Q: What does M05-2X give for FeKO₃ (space group R3, no. 146)?
A: The total magnetic moment per atom is 0.00 Bohr magnetons per atom.

Task: estimate the AM05+SOC result for Pb₂RuSrO₆ (space group R3̄, no. 148).
Answer: total magnetic moment per atom 0.14 Bohr magnetons per atom